Computed values

DFT-HSE06 predicts that the (11-20) surface of Li3CuCl4 in R3m (3.8 Å film) has a computed bandgap energy of 5.0 eV.

DFT-r2SCAN gives a Cd substitutional on In (next to 2 Sb and 2 Te) in AgIn3Sb2Te2 in #115 (1-in-12 replacement) a computed energy gap between occupied and unoccupied states of 0.000 eV.